Computed values

## Ni2Al5, (001) slab, ~10 Å thick, outermost Al replaced by Ga
LDA results
D(E) averaged from about 0.2 eV below to about 0.2 eV above E_F: 0.409 states/eV per atom

## TiMo2Ga2 in P4/mbm, (100) surface, 10.0 Å thick film
LDA results
D(E) averaged from about 0.2 eV below to about 0.2 eV above E_F: 0.786 states/eV per atom

## LaRhIn in P-62m, (10-10) surface, 13.1 Å thick film
GGA-PBEsol results
D(E) averaged from about 0.2 eV below to about 0.2 eV above E_F: 0.739 states/eV per atom

## PdIn in C2/m, (100) surface, 6.6 Å film
HSE results
remark: doubtful
D(E) averaged from about 0.2 eV below to about 0.2 eV above E_F: 0.279 states/eV per atom

## PtNi3 in C2/m, (010) surface, 3.9 Å thick film
PBEsol+SOC results
D(E) averaged from about 0.2 eV below to about 0.2 eV above E_F: 1.801 states/eV per atom
largest local spin magnetic moment μ_spin: 0.840 μ_B
largest orbital moment magnitude on any atom: 0.202 μ_B

## Hf4C2AsS in P-6m2, (11-20) surface, 6.7 Å thick film
r²SCAN results
D(E) averaged from about 0.2 eV below to about 0.2 eV above E_F: 0.353 states/eV per atom

## Sc4FeCo3, (100) film, about 9 Å thick ({110} on the underlying cubic axes), with Ir for the outermost Co
GGA-PBEsol results
D(E) averaged from about 0.2 eV below to about 0.2 eV above E_F: 0.961 states/eV per atom
spin polarisation near the Fermi level: -37.95 %
largest local spin magnetic moment μ_spin: 2.034 μ_B

## V7Mo2 in C2/m
SCAN+rVV10 results
D(E) averaged from about 0.2 eV below to about 0.2 eV above E_F: 1.329 states/eV per atom

## Sc5Bi in Cmmm, (100) surface, 4.5 Å film
GGA-PBEsol results
D(E) averaged from about 0.2 eV below to about 0.2 eV above E_F: 2.142 states/eV per atom

## V3Cr4 in R3m, (11-20) surface, 4.0 Å thick film
r2SCAN+rVV10 results
D(E) averaged from about 0.2 eV below to about 0.2 eV above E_F: 1.422 states/eV per atom

## ScNiGa2 in Cmcm, (010) surface, 9.5 Å thick film
GGA-PBEsol results
D(E) averaged from about 0.2 eV below to about 0.2 eV above E_F: 0.589 states/eV per atom

## SrGa2Si2 in P-3m1
r²SCAN results
D(E) averaged from about 0.2 eV below to about 0.2 eV above E_F: 0.146 states/eV per atom

## Mo3CrC4 in Imm2, (100) surface, 5.7 Å thick film
HLE17 results
D(E) averaged from about 0.2 eV below to about 0.2 eV above E_F: 0.542 states/eV per atom

## Cu2HgSiSeTe3 in Cm
GGA-PBEsol results
D(E) averaged from about 0.2 eV below to about 0.2 eV above E_F: 0.033 states/eV per atom

## TaZn8 in I4/mmm, (100) surface, 12.3 Å thick film
r2SCAN+SOC results
D(E) averaged from about 0.2 eV below to about 0.2 eV above E_F: 0.356 states/eV per atom

## Ni2CuAl4 in R-3m, (11-20) surface, 10.1 Å film
HISS results
D(E) averaged from about 0.2 eV below to about 0.2 eV above E_F: 0.272 states/eV per atom

## Sn3Ge4C in P3m1
HSE results
D(E) averaged from about 0.2 eV below to about 0.2 eV above E_F: 0.083 states/eV per atom

## Ba2SrZn2Ga2 in R-3m
optB88-vdW results
D(E) averaged from about 0.2 eV below to about 0.2 eV above E_F: 0.795 states/eV per atom

## La2RuIr3 in P6_3/mmc, (10-10) surface, 14.1 Å thick film
optPBE-vdW results
D(E) averaged from about 0.2 eV below to about 0.2 eV above E_F: 0.904 states/eV per atom

## In2BiTe in Cmcm, (001) surface, 9.2 Å thick film
r²SCAN results
D(E) averaged from about 0.2 eV below to about 0.2 eV above E_F: 0.300 states/eV per atom

## V2WSi6 in C222, (001) surface, 19.1 Å thick film
r2SCAN+rVV10 results
D(E) averaged from about 0.2 eV below to about 0.2 eV above E_F: 0.609 states/eV per atom

## Ru4Ir in R-3m
HSE results
D(E) averaged from about 0.2 eV below to about 0.2 eV above E_F: 0.797 states/eV per atom

## RuNiSi, (001) film, about 10 Å thick (on the ordered crystal's own axes), with Ir for the outermost Ni
LDA results
D(E) averaged from about 0.2 eV below to about 0.2 eV above E_F: 0.918 states/eV per atom

## Pd4P in I4_1/a
r2SCAN+SOC results
D(E) averaged from about 0.2 eV below to about 0.2 eV above E_F: 0.395 states/eV per atom

## HfTiMoPd in P4mm, (110) surface, 9.1 Å thick film
r²SCAN results
D(E) averaged from about 0.2 eV below to about 0.2 eV above E_F: 0.932 states/eV per atom

## Sc2Zr3Zn2 in R3m
HSE results
remark: doubtful: the average over energy may be far from the value at the Fermi level itself, and can even change the other way
D(E) averaged from about 0.2 eV below to about 0.2 eV above E_F: 0.342 states/eV per atom

## Pd6AlSn2 in P-62m
HSE results
D(E) averaged from about 0.2 eV below to about 0.2 eV above E_F: 0.264 states/eV per atom

## PtAuAgZn in P4mm, (110) surface, 8.1 Å thick film
HSEsol+SOC results
remark: doubtful
D(E) averaged from about 0.2 eV below to about 0.2 eV above E_F: 0.299 states/eV per atom

## Rh4NiZn, (100) slab, approximately 13 Å thick, indexed in the unit cell of the ordered structure
r²SCAN results
D(E) averaged from about 0.2 eV below to about 0.2 eV above E_F: 1.477 states/eV per atom

## URhIn in P-62m, (10-10) surface, 6.2 Å thick film
PBEsol+SOC results
remark: doubtful
D(E) averaged from about 0.2 eV below to about 0.2 eV above E_F: 2.104 states/eV per atom

## VMo4 in R-3m
r2SCAN+SOC results
D(E) averaged from about 0.2 eV below to about 0.2 eV above E_F: 0.501 states/eV per atom

## TaAu, (101) slab, approximately 12 Å thick, {111} in cubic notation, with zirconium replacing the outermost tantalum
GGA-PBEsol results
D(E) averaged from about 0.2 eV below to about 0.2 eV above E_F: 0.769 states/eV per atom